Simulation summary

HSE run on Rb₃WO₃F₃ (R3, #146) finished: calculated electronic band gap = 6.16 eV
r²SCAN run on BaLaAu₂Zn₂ (P3̄m1, #164) finished: calculated electronic band gap = 0.00 eV
HSEsol run on CsK₂As (Fm3̄m, #225), on the lattice of CsK2Sb finished: calculated electronic band gap = 0.87 eV
LDA run on Cu₃AuInSn (P3m1, #156) finished: calculated electronic band gap = 0.00 eV
r²SCAN run on Hf₂VW (Fm3̄m, #225) finished: calculated electronic band gap = 0.00 eV
HSE run on Ga3AlNAs3 (Pmm2) finished: calculated electronic band gap = 0.00 eV
HSE run on IrRu (C2/m, #12) finished: calculated electronic band gap = 0.00 eV
HSE12s run on Ti₃LiAl₂ (Cmmm, #65), on the lattice of Ti3ZnAl2 finished: calculated electronic band gap = 0.00 eV
GGA-PBEsol run on RaCu₂Cl₆ (Immm, #71), on the lattice of RaAg2Cl6 finished: calculated electronic band gap = 0.00 eV
B3PW91 run on FrMgI3 (P63/mmc) finished: calculated electronic band gap = 4.58 eV
GGA-PBEsol run on Sc₂HfN (Immm, #71) finished: calculated electronic band gap = 0.00 eV
HSE run on WMoPt₄ (P4/mmm, #123), +0.8% uniaxial strain along [001] finished: calculated electronic band gap = 0.00 eV
HSE run on CdHOBr (P63mc) finished: calculated electronic band gap = 2.88 eV
GGA-PBEsol run on Be2Zn4Se2TeS3 (Cm) finished: calculated electronic band gap = 1.62 eV
PBEsol+DMFT run on Ti₃RhPt₂ (P4/mmm, #123) finished: calculated electronic band gap = 0.00 eV
HSE run on AgBiF4 (I41/amd), +1.6% biaxial strain in the (001) plane finished: calculated electronic band gap = 5.02 eV